First-principles data

(-111)-oriented monoclinic HfO2 after surface hydroxylation (2.3 × 10¹⁴ terminal and 2.3 × 10¹⁴ bridging OH groups/cm²), C atom (in C8H10O2Ru; bonded to 3 C and Ru; one of 2 alike) of the adsorbed product of the step Ru(dmbd)(CO)3 → Ru(dmbd)(CO)2* + CO (dmbd = 2,3-dimethylbutadiene), coverage 0.76 × 10¹⁴ cm⁻²
functional: r²SCAN+rVV10
remark: the product may have lower forms
shortest C–C bond length: 1.41 Å
maximum C–C bond length: 1.50 Å
bonded C–Ru distance: 2.23 Å
vertical distance above the highest heavy atom of the adsorbate-free surface: 3.6 Å

Ru(0001), with a quarter layer of O in hcp hollows (2×2), band of the antisymmetric Ru-O stretch of O bonded to three Ru and Si (one mode per cell) at the reacting site after the step SiMe3(NMe2) → SiMe3* + NMe2*, 1.0 nm² cell
functional: rev-vdW-DF2
remark: the product may have lower forms
average interatomic distance in the bonds that stretch: 2.203 Å

clean GaN(10-10) with adsorbed Si2Cl6, non-dissociative adsorption, θ = 1.01 nm⁻²
functional: r²SCAN+rVV10
remark: partly dissociated, with a bond stretched by over 18%; at best metastable, as a reacted form is lower in r2SCAN+rVV10
minimum Cl-Ga distance between adsorbate Cl and surface Ga: 2.31 Å
minimum Si-N distance between adsorbate Si and surface N: 1.76 Å
maximum change in Si–Cl bond length upon adsorption: 0.447 Å
largest Δd(Si-Si) on adsorption: 0.065 Å

wurtzite ZnO with Cd on 25% of the cation sites, (0001) film at +1% biaxial strain, one quasi-random Zn36Cd12O48 cell, lowest unconstrained path found for polarization reversal in 48 formula units
functional: r2SCAN
remark: not checked against measurements
switching barrier Eb: 49.1 meV per formula unit

the reaction TiCpCl3* → TiCl3* + (Cp)* on Al-terminated γ-TiAl(110) precovered with 7.3 CH3 per nm², 1.37 nm² cell
functional: harmonic transition-state theory on r²SCAN+rVV10//rev-vdW-DF2
remark: the same calculation in rev-vdW-DF2 missed its lab check on clean surfaces' barriers; the saddle has no imaginary mode on a rigid slab; the surface itself rearranges; the energy of spin polarization is rev-vdW-DF2's; the program warned about an electronic state; counts from the reactant's rearranged layer; a lower path may have been missed; DFT didn't follow the whole path; the slab's lower magnetic state isn't used; may be too fast, as any rise to the separated fragments isn't counted
decadic logarithm of the reactive sticking coefficient at 300 °C in the absence of blocking by the layer: -10.8

a-InGaZnO (In:Ga:Zn = 1:1:4), Zn atom (bonded to 5 O; 2.59 Å from the defect) at interstitial H (charge -1; as a hydroxyl; nearest metals Zn at 2.3 Å, Zn at 2.5 Å, Zn at 2.5 Å, Zn at 2.6 Å and Zn at 2.9 Å)
functional: LAK on r²SCAN geometries
remark: such values missed their lab check; a learned potential made the glass; metals trap two of the electrons, and in HSE06 such forms are almost never as stable as charge +1; includes a lasting rearrangement of the glass
⁶⁷Zn quadrupole coupling C_Q (eQV_zz/h): 15.1 MHz

clean anatase TiO2(101), surface Ti atom (bonded to 5 O, and to N of the adsorbate; 0.7 Å below the adsorbate-free surface's top heavy atom) beside intact adsorbed N2H4, coverage 0.86 × 10¹⁴ cm⁻²
functional: HSE06 ΔSCF on r²SCAN+rVV10 geometries
remark: its calibration, in a metal, may not carry over; less sure, as electrons probably drifted into a level that the hole pulls down; less sure for a transition metal in a compound
binding energy Eb of the titanium 2p3/2 level with respect to the vacuum level of the surface without adsorbates (calibrated to one measured line): 463.53 eV

NiAl (space group Pm-3m), K on Al's site
functional: PBEsol on r²SCAN geometries
remark: not checked against measurements
solution energy of K relative to bulk K and bulk Al: 5.99 eV

two-atom system of uncharged Lu and Re in free space, lowest state found, classical two-body scattering using the repulsive portion of V(R), COM collision energy
functional: scalar-relativistic CCSD(T)
remark: not checked against measurements; less sure, as one determinant describes the pair poorly
MTCS at 100 eV: 4.97 Å²
MTCS at 300 eV: 3.40 Å²

ordered Hf0.5Zr0.5O2 (space group No. 7), aluminum–lanthanum complex (Al_Hf–La_Hf), polar orthorhombic phase, Hf and Zr in alternate (001) planes, charge -1, spin 1/2, about C1 symmetry, nucleus: La with 8 O at 2.21 to 2.95 Å, part of the defect, 2.6 Å from the atom with the most spin
functional: HSE06
remark: this charge is never the stable one; the isotropic part lacks core polarization
A_iso(¹³⁹La): 35.8 MHz
anisotropic ¹³⁹La hyperfine coupling constant b (A∥ = a + 2b): 16.0 MHz

P-4m2 phase of InAlP2 with beryllium substituted for 6.25% of its aluminum atoms (6.8×10²⁰ dopants per cm³), neutral dopants arranged periodically in an ordered alloy, fixed undoped r2SCAN cell, without spin-orbit interaction
functional: r2SCAN
remark: the same calculation in HSE06 missed its lab check
hole optical effective mass: 0.675 m_0
ωp (unscreened): 1.18 eV

cubic BAs (space group F-43m), C on As's site next to Si on B's site, charge 0, C3v symmetry, local vibrational mode: the 5th highest of 9, in a phonon gap
functional: r2SCAN
remark: its lab check passed, but had no case like this
¹²C→¹³C isotope shift of the harmonic frequency for the defect's C atom: -1.6 1/cm
²⁸Si→³⁰Si isotope shift of the harmonic frequency for the defect's Si atom: -2.0 1/cm

rock-salt MgO, titanium atom occupying a magnesium lattice site (Ti_Mg), total magnetization (μB): 0 for q = +2, 1 for q = +1
functional: r2SCAN
remark: the carrier changes its orbital on the way; such barriers missed their lab check, and real ones can be far lower
Marcus barrier for electron capture in charge state +2: 0.73 eV
classical activation energy for hole capture at charge +1, from the CC diagram: 0.45 eV
Marcus hole-capture barrier, q = +1: 0.39 eV

a-SiO2 (4.1 OH/nm²), band of the bend of OH bonded to Hf and Si (mixed with the Si-O stretch of OH bonded to Si; one mode per cell) at the reacting site before the step O-H* + O-Hf(OMe)3* → (O)2Hf(OMe)2* + MeOH (earlier: Hf(OMe)4 monomer binds at O-H and loses OMe as MeOH), A_cell = 1.5 nm²
functional: PBEsol
remark: not checked against measurements; one small patch, and a learned potential made the glass; rough, from few k-points
infrared band strength per cell, summed over the two in-plane axes: 390 km/mol

O vacancy near the interface of ZrO2/SiO2 on the (001) surface of Si, depth 3.7 Å into a-ZrO2 from the second SiO2–ZrO2 interface (interface 3), bonded to 3 Zr
functional: HSE06
remark: one site in one model; a metastable level; a lower structure may be missing; this method missed its lab check; includes rebonding
vertical transition level relative to the Si valence band maximum, q = +2 → +1: 2.02 eV
structural relaxation energy after vertical charging, q = +2 to q = +1: 1.41 eV
ΔQ (+2/+1): 13.8 amu^½ Å

initially bare (100) surface of VN after replacing 3.0 N per nm² with 3 Cl each, A = 0.67 nm² per surface cell
functional: r²SCAN+rVV10
remark: a rebuilt layer, which a real surface needn't reach; its electronic state is in doubt
⟨q_Bader⟩ before modification, surface V sites taking up 1 added Cl: 1.69 e
⟨q_Bader⟩ after modification, surface V coordinated by 1 added Cl: 1.65 e
initial mean bond distance to back-bonded N neighbours, intact bonds, for surface V that takes up 1 added Cl: 2.039 Å
avg. V-N back bond length, modified surface, intact bonds, surface V with 1 added Cl: 2.017 Å